Relaxed structures from a DFT study of Pb on In's site in InAl3As4 (P-43m)

They can include metastable forms and reference structures, such as a clean host or a free molecule. Learned potentials proposed many of the starting structures, and made any amorphous part.

A periodic cell (Al18As24In5Pb, charge +1), relaxed in r2SCAN:
48
Lattice="-5.7807 -5.7807 5.7807 -5.7807 5.7807 5.7807 -5.7807 0 -11.5614" pbc="T T T"
As -7.279 1.509 -7.28
Al -8.644 -2.869 -5.805
In -5.777 -0.003 -5.772
Al -8.647 2.88 -5.752
As -7.287 -1.505 -4.272
As -10.052 1.5 -4.278
As -10.012 -4.238 -4.242
Al -11.576 -2.87 -2.873
Al -8.666 0.001 -2.888
Al -2.912 -0.025 -2.913
Al -11.531 2.879 -2.878
Al -5.779 2.886 -2.886
As -15.787 -1.541 -1.553
As -7.284 -4.271 -1.513
As -10.044 -1.509 -1.51
As -4.292 -1.5 -1.509
As -13.053 1.507 -1.507
As -7.289 1.51 -1.509
As -10.054 4.279 -1.5
Al -8.669 -2.898 -0.003
In -11.542 -0.001 -0.003
In -5.796 0.001 -0.004
Al -8.67 2.887 -0.002
As -10.055 -4.271 1.506
As -13.048 -1.501 1.502
As -7.294 -1.508 1.503
As -1.55 -1.54 1.545
As -10.051 1.509 1.503
As -4.286 1.507 1.502
As -7.285 4.28 1.493
Al -5.763 -2.869 2.866
Al -14.427 -0.026 2.907
Al -8.675 0.001 2.883
Al -2.909 0.034 2.908
Al -11.561 2.886 2.881
Al -5.808 2.88 2.871
As -7.328 -4.236 4.235
As -10.053 -1.505 4.267
As -4.275 -1.502 4.273
As -7.288 1.501 4.27
Al -8.692 2.881 5.745
Al -8.696 -2.869 5.8
In -11.561 -0.001 5.767
In -5.781 0.009 5.777
Pb -5.78 5.777 5.776
As -7.283 -1.502 7.283
As -10.058 1.511 7.275
Al -8.648 0.034 8.646

A periodic cell (Al18As24In5Pb, charge -1), relaxed in r2SCAN:
48
Lattice="-5.7807 -5.7807 5.7807 -5.7807 5.7807 5.7807 -5.7807 0 -11.5614" pbc="T T T"
Al -8.684 -0.005 -8.657
As -10.067 -1.49 -7.264
As -7.25 1.49 -7.298
Al -8.639 -2.843 -5.762
In -11.553 0.021 -5.777
In -5.742 0.01 -5.804
Al -8.637 2.87 -5.801
Pb -11.534 5.758 -5.752
As -13.039 -1.488 -4.289
As -7.241 -1.458 -4.275
As -10.048 1.525 -4.274
As -9.917 -4.115 -4.139
As -13.199 4.13 -4.139
Al -5.771 -2.872 -2.884
Al -11.538 -2.848 -2.865
Al -14.428 -0.004 -2.895
Al -8.663 0.018 -2.895
Al -2.893 0.035 -2.904
Al -11.573 2.87 -2.857
As -7.252 -4.251 -1.468
As -10.047 -1.457 -1.479
As -4.25 -1.503 -1.515
As -13.063 1.495 -1.465
As -7.276 1.514 -1.507
As -10.034 4.275 -1.515
Al -8.659 -2.858 0.005
In -11.562 0.004 0.039
In -5.757 0.001 -0.03
Al -8.666 2.893 0.002
As -10.06 -4.25 1.481
As -13.078 -1.5 1.521
As -7.271 -1.461 1.494
As -10.051 1.516 1.519
As -4.263 1.494 1.477
As -7.293 4.275 1.514
Al -11.559 -2.876 2.888
Al -5.788 -2.863 2.884
Al -14.422 0.044 2.918
Al -8.661 0.015 2.9
Al -5.762 2.872 2.863
As -4.146 4.14 4.145
As -7.376 -4.162 4.183
As -10.071 -1.474 4.277
As -7.28 1.521 4.281
Al -8.676 -2.858 5.77
In -11.569 -0.004 5.806
Al -8.696 2.864 5.802
As -10.078 1.483 7.304

A periodic cell (Al18As24In5Pb, atomic moments summing to 0.5 μB), relaxed in r2SCAN:
48
Lattice="-5.7807 -5.7807 5.7807 -5.7807 5.7807 5.7807 -5.7807 0 -11.5614" pbc="T T T"
As -7.275 1.494 -7.295
Al -8.651 -2.868 -5.786
In -5.769 -0.002 -5.794
Al -8.643 2.872 -5.777
As -7.273 -1.491 -4.278
As -10.049 1.507 -4.279
As -9.984 -4.198 -4.203
As -13.142 4.187 -4.196
Al -11.564 -2.868 -2.876
Al -5.781 -2.889 -2.894
Al -14.432 0.01 -2.903
Al -8.667 0.003 -2.895
Al -2.908 0.002 -2.912
Al -11.547 2.872 -2.87
As -7.279 -4.263 -1.496
As -10.052 -1.491 -1.504
As -4.274 -1.507 -1.517
As -13.061 1.5 -1.494
As -7.284 1.509 -1.517
As -10.043 4.272 -1.506
Al -8.669 -2.878 -0.002
In -11.556 -0.001 0.011
In -5.781 -0.001 -0.022
Al -8.668 2.881 -0.002
As -10.061 -4.266 1.487
As -13.064 -1.505 1.51
As -7.285 -1.489 1.496
As -10.056 1.508 1.51
As -4.28 1.498 1.489
As -7.293 4.275 1.5
Al -11.557 -2.889 2.886
Al -5.777 -2.868 2.871
Al -14.431 0.002 2.907
Al -8.671 0.004 2.888
Al -2.907 0.008 2.897
Al -5.79 2.873 2.865
As -7.359 -4.197 4.201
As -4.194 4.187 4.19
As -10.065 -1.491 4.27
As -4.282 -1.5 4.281
As -7.29 1.509 4.272
Al -8.692 -2.868 5.782
In -11.571 -0.001 5.782
In -5.781 0.014 5.779
Al -8.695 2.871 5.773
Pb -5.779 5.769 5.776
As -7.278 -1.5 7.275
As -10.067 1.494 7.288

A periodic cell (Al36As48In11Pb, charge +1), relaxed in r2SCAN:
96
Lattice="5.7807 11.5614 5.7807 5.7807 5.7807 -11.5614 -5.7807 11.5614 -5.7807" pbc="T T T"
Al 0.031 14.43 -14.429
As 1.503 15.837 -13.051
In 0.001 11.576 -11.559
Al 2.895 14.447 -11.552
Al -2.883 14.457 -11.559
In -0.001 17.351 -11.55
Al 2.888 20.229 -11.553
Al 2.865 8.695 -11.533
As 4.282 10.065 -10.062
As -1.501 15.835 -10.056
As 4.278 15.839 -10.059
As 4.28 21.615 -10.06
As 1.511 13.068 -10.05
As 1.51 18.848 -10.048
Al 0.001 8.676 -8.664
Al -2.866 11.578 -8.692
Al 2.888 11.556 -8.668
Al 5.775 14.446 -8.675
Al 0.008 14.455 -8.672
Al 2.89 17.333 -8.669
Al 0.002 20.232 -8.671
Al 5.777 20.229 -8.668
Al 2.892 23.11 -8.675
Al 2.869 5.798 -8.647
Al 5.758 8.694 -8.646
As 4.269 7.291 -7.283
As 1.507 10.054 -7.283
As 7.285 10.058 -7.276
As -1.503 13.071 -7.292
As 4.265 13.072 -7.294
As 1.505 15.836 -7.281
As 7.272 15.836 -7.283
As 4.263 18.854 -7.293
As 1.504 21.619 -7.285
As 7.277 21.62 -7.285
As 4.265 24.634 -7.297
In 0.003 5.795 -5.78
Al 2.89 8.675 -5.773
In 0.013 11.571 -5.783
In 5.772 11.573 -5.782
Al 8.649 14.428 -5.806
Al -2.864 14.475 -5.803
Al 2.891 14.451 -5.779
In 0 17.354 -5.791
In 5.767 17.352 -5.783
Al 2.887 20.234 -5.782
Al -2.867 8.648 -5.748
As 1.512 7.287 -4.27
As -1.488 10.057 -4.279
As 4.282 10.056 -4.278
As 1.514 13.067 -4.271
As 7.292 13.067 -4.268
As -1.494 15.84 -4.278
As 4.277 15.838 -4.278
As 1.512 18.848 -4.269
As 7.281 18.848 -4.27
As 4.282 21.616 -4.282
As -4.224 13.107 -4.225
As 10.025 15.799 -4.241
Al 0.027 2.914 -2.915
Al -2.882 5.769 -2.883
Al 2.895 5.776 -2.892
Al 0.009 8.667 -2.886
Al -2.863 11.523 -2.863
Al 2.893 11.552 -2.892
Al 0.008 14.448 -2.893
Al 5.779 14.453 -2.894
Al 2.887 17.329 -2.888
Al -0.025 20.21 -2.912
As 1.501 4.283 -1.5
As -1.514 7.295 -1.514
As 4.268 7.292 -1.515
As 1.505 10.057 -1.504
As -1.51 13.077 -1.511
As 4.269 13.073 -1.517
As 1.502 15.834 -1.501
As 7.28 15.834 -1.499
As -1.515 18.841 -1.515
As 4.265 18.853 -1.516
As 1.542 21.578 -1.537
Pb -0.003 0.018 -0.004
In -0.001 5.802 -0.002
Al 2.886 8.665 -0.005
In -0.001 11.562 -0.003
In 5.78 11.571 -0.014
Al 2.893 14.448 -0.004
In -0.001 17.341 -0.002
As 1.511 7.29 1.511
As 4.28 10.055 1.49
As 1.508 13.072 1.508
As 7.292 13.067 1.501
As 4.278 15.84 1.495
As 1.512 18.836 1.513
Al 2.884 5.768 2.884
Al 2.865 11.523 2.865
As 4.219 13.116 4.22

A periodic cell (Al36As48In11Pb, charge -1), relaxed in r2SCAN:
96
Lattice="5.7807 11.5614 5.7807 5.7807 5.7807 -11.5614 -5.7807 11.5614 -5.7807" pbc="T T T"
As 1.62 18.994 -15.72
Al 2.897 17.363 -14.443
Al 2.898 23.113 -14.442
As 4.266 13.067 -13.073
As 1.5 15.838 -13.075
As 4.287 18.85 -13.052
As 4.27 24.644 -13.068
In 5.778 11.558 -11.562
Al 2.883 14.449 -11.565
In -0.004 17.348 -11.571
In 5.781 17.342 -11.558
Al 2.891 20.232 -11.554
In 5.781 23.138 -11.559
Pb 5.801 28.843 -11.534
As 4.276 10.051 -10.053
As 1.511 13.061 -10.057
As -1.502 15.835 -10.061
As 4.283 15.825 -10.061
As 7.28 18.832 -10.059
As 4.283 21.618 -10.055
As 7.289 13.059 -10.05
As 1.509 18.842 -10.05
As 7.289 24.644 -10.05
Al 2.89 11.551 -8.671
Al 0.001 14.436 -8.678
Al 5.784 14.444 -8.662
Al 2.897 17.326 -8.674
Al 8.672 17.344 -8.667
Al -0.001 20.225 -8.666
Al 5.789 20.227 -8.67
Al 2.889 23.109 -8.661
Al 8.665 23.113 -8.674
Al 5.795 8.693 -8.648
Al 5.752 25.987 -8.642
As 4.262 7.291 -7.3
As 1.498 10.053 -7.28
As 7.28 10.078 -7.254
As -1.521 13.072 -7.297
As 4.267 13.062 -7.286
As 1.511 15.818 -7.3
As 7.29 15.828 -7.278
As 4.274 18.844 -7.293
As 1.501 21.609 -7.276
As 7.286 21.619 -7.288
As 4.267 24.602 -7.26
Al 2.88 8.655 -5.777
In -0.012 11.567 -5.782
In 5.756 11.555 -5.753
Al 2.892 14.444 -5.777
Al -2.87 14.473 -5.764
In 0.025 17.338 -5.802
In 5.789 17.344 -5.777
Al 2.902 20.228 -5.775
Al 8.668 20.235 -5.789
In 5.788 23.109 -5.787
Al 2.887 26.001 -5.777
Al 8.639 14.419 -5.748
As 1.5 7.28 -4.266
As 4.258 10.037 -4.268
As -1.516 10.058 -4.279
As 7.256 13.037 -4.254
As 1.508 13.061 -4.268
As 4.283 15.83 -4.278
As -1.476 15.86 -4.28
As 1.523 18.819 -4.301
As 7.298 18.845 -4.266
As 4.304 21.61 -4.291
As 9.896 15.698 -4.123
Al 2.888 5.771 -2.888
Al -0.007 8.669 -2.894
Al 2.883 11.545 -2.881
Al 5.782 14.447 -2.876
Al 0.003 14.452 -2.886
Al 2.897 17.329 -2.888
Al 8.639 17.313 -2.858
Al 0.027 20.201 -2.918
Al 5.781 20.22 -2.89
Al 2.917 23.095 -2.917
As 1.649 21.483 -1.659
As 1.506 4.27 -1.502
As 4.272 7.282 -1.511
As 1.497 10.044 -1.495
As 4.265 13.062 -1.504
As 1.504 15.837 -1.495
As 7.265 15.829 -1.472
As 4.297 18.823 -1.509
Al 2.896 8.663 0.006
In 5.781 11.563 0.011
Al 2.888 14.445 0.012
In 5.77 17.328 0.012
Al 2.914 20.209 -0.025
As 4.281 10.048 1.51
As 7.293 13.064 1.52
As 4.27 15.837 1.51
Al 5.77 14.454 2.89
As 4.188 13.163 4.189

A periodic cell (Al36As48In11Pb, atomic moments summing to 0.5 μB), relaxed in r2SCAN:
96
Lattice="5.7807 11.5614 5.7807 5.7807 5.7807 -11.5614 -5.7807 11.5614 -5.7807" pbc="T T T"
Al 0 14.426 -14.428
Al 2.905 17.331 -14.434
Al 2.892 23.109 -14.448
As 4.265 13.07 -13.075
As 1.501 15.833 -13.062
As 4.277 18.851 -13.063
Al 2.873 8.685 -11.555
In 0 11.563 -11.562
In 5.778 11.566 -11.563
Al 2.888 14.447 -11.557
In -0.002 17.347 -11.56
Al 2.89 20.233 -11.556
Pb 5.779 28.886 -11.561
As 4.277 10.056 -10.057
As 1.51 13.062 -10.053
As -1.504 15.833 -10.058
As 4.28 15.83 -10.06
As 4.28 21.616 -10.056
As 7.291 13.062 -10.049
As 1.512 18.846 -10.049
As 7.293 24.628 -10.047
Al 2.889 11.553 -8.669
Al 0.001 14.443 -8.676
Al 5.781 14.447 -8.668
Al 2.893 17.329 -8.671
Al 0 20.229 -8.669
Al 5.784 20.231 -8.669
Al 2.891 23.112 -8.667
Al 5.778 8.689 -8.65
As 4.266 7.289 -7.291
As 1.502 10.051 -7.283
As 7.277 10.068 -7.265
As -1.514 13.069 -7.293
As 4.266 13.068 -7.291
As 1.505 15.823 -7.292
As 7.283 15.831 -7.278
As 4.269 18.85 -7.296
As 1.504 21.612 -7.281
As 7.279 21.624 -7.282
As 4.266 24.618 -7.277
In -0.001 5.781 -5.779
Al 2.883 8.662 -5.776
In -0.001 11.566 -5.781
In 5.764 11.565 -5.766
Al 2.891 14.448 -5.778
Al 8.648 14.425 -5.773
Al -2.871 14.47 -5.781
In 0.012 17.345 -5.797
In 5.779 17.347 -5.779
Al 2.896 20.23 -5.779
Al 2.89 26.007 -5.777
As 1.505 7.281 -4.268
As 4.268 10.044 -4.275
As -1.503 10.053 -4.279
As 1.51 13.066 -4.267
As 7.274 13.053 -4.261
As -1.486 15.85 -4.283
As 4.279 15.832 -4.276
As 1.517 18.833 -4.286
As 7.292 18.845 -4.268
As 4.296 21.611 -4.288
As -4.194 13.152 -4.193
As 9.964 15.751 -4.181
Al 0.005 2.905 -2.907
Al 2.889 5.772 -2.89
Al 0 8.666 -2.891
Al 2.888 11.548 -2.887
Al 5.78 14.45 -2.883
Al 0.002 14.452 -2.889
Al 2.893 17.331 -2.889
Al 8.645 17.334 -2.861
Al 0.005 20.207 -2.912
Al 5.782 20.226 -2.889
Al 2.917 23.114 -2.916
As 1.599 21.531 -1.596
As 1.503 4.274 -1.501
As 4.267 7.287 -1.513
As 1.5 10.049 -1.501
As 4.264 13.069 -1.511
As 1.505 15.834 -1.5
As 7.273 15.83 -1.484
As 4.283 18.837 -1.513
As -1.514 18.852 -1.513
Al 2.89 8.666 0.002
In -0.001 11.56 0
In 5.78 11.566 -0.001
Al 2.891 14.45 0.005
In 0 17.348 0.001
Al 2.912 20.206 0.002
As 4.281 10.051 1.503
As 1.5 13.063 1.502
As 7.291 13.064 1.513
As 4.278 15.843 1.499
Al 2.874 11.547 2.876
Al 2.89 17.33 2.892
As 4.19 13.152 4.19

A periodic cell (Al18As24In5Pb, charge -1), relaxed in r2SCAN with forces of up to 0.11 eV/Å left:
48
Lattice="-5.7807 -5.7807 5.7807 -5.7807 5.7807 5.7807 -5.7807 0 -11.5614" pbc="T T T"
As -7.341 -1.614 -9.822
Al -8.66 0.024 -8.615
As -10.045 -1.484 -7.266
As -7.241 1.501 -7.267
In -5.793 -0.057 -5.794
In -11.558 -0.007 -5.779
Al -8.75 -2.965 -5.73
Al -8.592 2.864 -5.731
As -10.251 -4.455 -4.463
As -13.048 -1.474 -4.259
As -7.312 -1.532 -4.27
As -10.044 1.502 -4.265
Al -11.519 -2.961 -2.969
Al -5.772 -2.883 -2.886
Al -14.407 0.031 -2.879
Al -8.66 0.002 -2.886
Al -2.895 0.093 -2.892
Al -11.509 2.858 -2.803
As -15.616 -1.6 -1.552
As -7.33 -4.251 -1.533
As -10.061 -1.52 -1.542
As -4.233 -1.499 -1.501
As -13.048 1.499 -1.452
As -7.273 1.524 -1.505
As -9.995 4.278 -1.483
Al -8.69 -2.871 -0.011
In -11.56 -0.045 -0.002
In -5.767 0.004 -0.043
Al -8.637 2.902 0.036
As -10.103 -4.266 1.473
As -13.056 -1.487 1.549
As -7.29 -1.455 1.467
As -10.055 1.5 1.497
As -4.243 1.477 1.468
As -7.262 4.298 1.551
Al -14.536 0.065 2.813
Al -11.548 -2.864 2.905
Al -5.769 -2.799 2.867
Al -8.651 0.034 2.904
Al -5.688 2.875 2.882
As -7.367 -4.028 4.2
As -10.074 -1.444 4.29
As -7.257 1.539 4.301
Pb -6.436 5.132 5.138
Al -8.691 -2.796 5.807
In -11.626 0.025 5.761
Al -8.68 2.873 5.867
As -10.107 1.482 7.309

A periodic cell (Al18As24In5Pb, charge +1), relaxed in HSE06:
48
Lattice="-5.7807 -5.7807 5.7807 -5.7807 5.7807 5.7807 -5.7807 0 -11.5614" pbc="T T T"
As -7.276 1.505 -7.273
Al -8.644 -2.868 -5.804
In -5.775 -0.006 -5.774
Al -8.647 2.88 -5.751
As -7.284 -1.499 -4.276
As -10.057 1.496 -4.283
As -10.018 -4.242 -4.247
Al -11.577 -2.87 -2.873
Al -8.666 0.004 -2.888
Al -2.913 -0.022 -2.913
Al -11.532 2.879 -2.878
Al -5.78 2.885 -2.886
As -15.789 -1.539 -1.551
As -7.28 -4.275 -1.506
As -10.046 -1.507 -1.508
As -4.293 -1.497 -1.507
As -13.049 1.503 -1.501
As -7.285 1.506 -1.502
As -10.056 4.281 -1.498
Al -8.669 -2.897 -0.002
In -11.54 -0.004 -0.005
In -5.795 -0.002 -0.006
Al -8.67 2.887 -0.001
As -10.06 -4.275 1.501
As -13.044 -1.495 1.499
As -7.291 -1.502 1.5
As -1.547 -1.534 1.541
As -10.057 1.505 1.498
As -4.292 1.503 1.497
As -7.281 4.286 1.49
Al -5.765 -2.869 2.866
Al -14.428 -0.023 2.907
Al -8.675 0.004 2.883
Al -2.909 0.036 2.909
Al -11.562 2.885 2.881
Al -5.809 2.88 2.871
As -7.324 -4.24 4.241
As -10.055 -1.503 4.269
As -4.277 -1.5 4.275
As -7.284 1.498 4.277
Al -8.693 2.882 5.747
Al -8.696 -2.868 5.801
In -11.56 -0.004 5.765
In -5.779 0.006 5.775
Pb -5.779 5.774 5.774
As -7.28 -1.496 7.279
As -10.064 1.507 7.27
Al -8.649 0.037 8.646

A periodic cell (Al18As24In5Pb, net moment 1 μB), relaxed in HSE06:
48
Lattice="-5.7807 -5.7807 5.7807 -5.7807 5.7807 5.7807 -5.7807 0 -11.5614" pbc="T T T"
As -7.269 1.491 -7.292
Al -8.649 -2.865 -5.782
In -5.764 -0.005 -5.796
Al -8.645 2.868 -5.78
As -7.268 -1.486 -4.279
As -10.055 1.507 -4.28
As -9.978 -4.193 -4.199
Al -11.561 -2.866 -2.874
Al -5.78 -2.888 -2.895
Al -14.431 0.008 -2.907
Al -8.669 0.005 -2.896
Al -2.911 0.005 -2.916
Al -11.556 2.868 -2.869
As -7.273 -4.264 -1.491
As -10.054 -1.486 -1.498
As -4.269 -1.508 -1.516
As -13.062 1.493 -1.486
As -7.286 1.509 -1.512
As -10.045 4.271 -1.511
Al -8.67 -2.879 -0.002
In -11.557 -0.003 0.017
In -5.779 -0.004 -0.027
Al -8.669 2.887 -0.001
As -10.067 -4.265 1.485
As -13.069 -1.505 1.508
As -7.285 -1.484 1.49
As -10.054 1.509 1.507
As -4.278 1.492 1.481
As -7.29 4.274 1.504
Al -11.562 -2.888 2.887
Al -5.783 -2.866 2.868
Al -14.429 0.006 2.909
Al -8.671 0.006 2.889
Al -2.91 0.008 2.902
Al -5.784 2.868 2.863
As -7.367 -4.192 4.196
As -4.189 4.184 4.187
As -10.069 -1.489 4.271
As -4.284 -1.503 4.281
As -7.286 1.508 4.275
Al -8.692 -2.863 5.781
In -11.571 -0.004 5.784
In -5.777 0.008 5.774
Al -8.695 2.868 5.777
Pb -5.778 5.772 5.774
As -7.272 -1.498 7.272
As -10.073 1.491 7.288
As -7.367 4.189 7.367

A periodic cell (Al18As24In5Pb, charge -1), relaxed in HSE06:
48
Lattice="-5.7807 -5.7807 5.7807 -5.7807 5.7807 5.7807 -5.7807 0 -11.5614" pbc="T T T"
As -10.056 -1.485 -7.266
As -7.257 1.484 -7.296
Al -8.644 -2.855 -5.761
In -11.552 0.02 -5.778
In -5.74 0.011 -5.804
Al -8.639 2.872 -5.8
As -13.047 -1.483 -4.287
As -7.25 -1.459 -4.282
As -10.043 1.52 -4.275
As -9.929 -4.126 -4.143
As -13.179 4.136 -4.147
Al -11.548 -2.856 -2.871
Al -5.782 -2.87 -2.881
Al -14.43 -0.005 -2.883
Al -8.663 0.016 -2.891
Al -2.893 0.038 -2.901
Al -11.564 2.87 -2.859
As -7.263 -4.253 -1.465
As -10.06 -1.461 -1.486
As -4.251 -1.507 -1.518
As -13.054 1.496 -1.465
As -7.271 1.521 -1.516
As -10.028 4.275 -1.512
Al -8.659 -2.847 0.004
Pb -17.317 -0.005 0.029
In -11.559 0.006 0.046
In -5.761 0.001 -0.036
Al -8.665 2.888 0.003
As -10.051 -4.248 1.478
As -13.076 -1.504 1.523
As -7.262 -1.465 1.5
As -10.054 1.524 1.528
As -4.272 1.495 1.476
As -7.298 4.276 1.513
Al -11.547 -2.872 2.886
Al -5.778 -2.865 2.887
Al -14.426 0.043 2.912
Al -8.661 0.015 2.898
Al -2.898 -0.006 2.891
Al -5.768 2.872 2.864
As -7.372 -4.16 4.18
As -4.159 4.142 4.154
As -10.065 -1.473 4.285
As -7.284 1.519 4.282
Al -8.673 -2.865 5.772
In -11.571 -0.002 5.807
Al -8.692 2.869 5.805
As -10.07 1.48 7.304

A periodic cell (Al18As24In5Pb, charge +1), relaxed in DD-RSH-CAM with forces of up to 0.10 eV/Å left:
48
Lattice="-5.7807 -5.7807 5.7807 -5.7807 5.7807 5.7807 -5.7807 0 -11.5614" pbc="T T T"
As -7.279 1.509 -7.28
Al -8.644 -2.869 -5.805
In -5.777 -0.003 -5.772
Al -8.647 2.88 -5.752
As -7.287 -1.505 -4.272
As -10.052 1.5 -4.278
As -10.012 -4.238 -4.242
Al -11.576 -2.87 -2.873
Al -8.666 0.001 -2.888
Al -2.912 -0.025 -2.913
Al -11.531 2.879 -2.878
Al -5.779 2.886 -2.886
As -15.787 -1.541 -1.553
As -7.284 -4.271 -1.513
As -10.044 -1.509 -1.51
As -4.292 -1.5 -1.509
As -13.053 1.507 -1.507
As -7.289 1.51 -1.509
As -10.054 4.279 -1.5
Al -8.669 -2.898 -0.003
In -11.542 -0.001 -0.003
In -5.796 0.001 -0.004
Al -8.67 2.887 -0.002
As -10.055 -4.271 1.506
As -13.048 -1.501 1.502
As -7.294 -1.508 1.503
As -1.55 -1.54 1.545
As -10.051 1.509 1.503
As -4.286 1.507 1.502
As -7.285 4.28 1.493
Al -5.763 -2.869 2.866
Al -14.427 -0.026 2.907
Al -8.675 0.001 2.883
Al -2.909 0.034 2.908
Al -11.561 2.886 2.881
Al -5.808 2.88 2.871
As -7.328 -4.236 4.235
As -10.053 -1.505 4.267
As -4.275 -1.502 4.273
As -7.288 1.501 4.27
Al -8.692 2.881 5.745
Al -8.696 -2.869 5.8
In -11.561 -0.001 5.767
In -5.781 0.009 5.777
Pb -5.78 5.777 5.776
As -7.283 -1.502 7.283
As -10.058 1.511 7.275
Al -8.648 0.034 8.646

A periodic cell (Al18As24In5Pb, net moment 1 μB), relaxed in DD-RSH-CAM:
48
Lattice="-5.7807 -5.7807 5.7807 -5.7807 5.7807 5.7807 -5.7807 0 -11.5614" pbc="T T T"
As -7.275 1.494 -7.295
Al -8.651 -2.868 -5.786
In -5.769 -0.002 -5.794
Al -8.643 2.872 -5.777
As -7.273 -1.491 -4.278
As -10.049 1.507 -4.279
As -9.984 -4.198 -4.203
As -13.142 4.187 -4.196
Al -11.564 -2.868 -2.876
Al -5.781 -2.889 -2.894
Al -14.432 0.01 -2.903
Al -8.667 0.003 -2.895
Al -2.908 0.002 -2.912
Al -11.547 2.872 -2.87
As -7.279 -4.263 -1.496
As -10.052 -1.491 -1.504
As -4.274 -1.507 -1.517
As -13.061 1.5 -1.494
As -7.284 1.509 -1.517
As -10.043 4.272 -1.506
Al -8.669 -2.878 -0.002
In -11.556 -0.001 0.011
In -5.781 -0.001 -0.022
Al -8.668 2.881 -0.002
As -10.061 -4.266 1.487
As -13.064 -1.505 1.51
As -7.285 -1.489 1.496
As -10.056 1.508 1.51
As -4.28 1.498 1.489
As -7.293 4.275 1.5
Al -11.557 -2.889 2.886
Al -5.777 -2.868 2.871
Al -14.431 0.002 2.907
Al -8.671 0.004 2.888
Al -2.907 0.008 2.897
Al -5.79 2.873 2.865
As -7.359 -4.197 4.201
As -4.194 4.187 4.19
As -10.065 -1.491 4.27
As -4.282 -1.5 4.281
As -7.29 1.509 4.272
Al -8.692 -2.868 5.782
In -11.571 -0.001 5.782
In -5.781 0.014 5.779
Al -8.695 2.871 5.773
Pb -5.779 5.769 5.776
As -7.278 -1.5 7.275
As -10.067 1.494 7.288

A periodic cell (Al18As24In5Pb, charge -1), relaxed in DD-RSH-CAM:
48
Lattice="-5.7807 -5.7807 5.7807 -5.7807 5.7807 5.7807 -5.7807 0 -11.5614" pbc="T T T"
As -10.052 -1.483 -7.27
As -7.259 1.486 -7.294
Al -8.646 -2.856 -5.764
In -11.552 0.02 -5.779
In -5.741 0.011 -5.802
Al -8.64 2.875 -5.798
Pb -11.537 5.774 -5.749
As -13.051 -1.481 -4.284
As -7.253 -1.461 -4.283
As -10.042 1.52 -4.275
As -13.177 4.138 -4.15
As -9.933 -4.129 -4.148
Al -11.551 -2.858 -2.873
Al -5.784 -2.87 -2.881
Al -14.432 -0.001 -2.881
Al -8.663 0.015 -2.89
Al -2.891 0.035 -2.898
Al -11.56 2.872 -2.86
As -7.266 -4.254 -1.467
As -10.06 -1.465 -1.49
As -4.252 -1.507 -1.519
As -13.052 1.499 -1.468
As -7.271 1.52 -1.516
As -10.026 4.275 -1.511
Al -8.659 -2.846 0.004
In -11.559 0.005 0.044
In -5.762 0.001 -0.034
Al -8.665 2.886 0.003
As -10.048 -4.248 1.48
As -13.075 -1.504 1.524
As -7.262 -1.467 1.504
As -10.054 1.523 1.529
As -4.273 1.499 1.478
As -7.299 4.276 1.512
Al -11.546 -2.873 2.887
Al -5.775 -2.867 2.889
Al -14.427 0.04 2.91
Al -8.661 0.014 2.898
Al -2.896 -0.002 2.888
Al -5.771 2.874 2.866
As -7.366 -4.165 4.186
As -4.164 4.148 4.159
As -10.061 -1.476 4.285
As -7.285 1.519 4.282
Al -8.671 -2.866 5.774
In -11.57 -0.002 5.805
Al -8.691 2.87 5.801
As -10.068 1.482 7.302
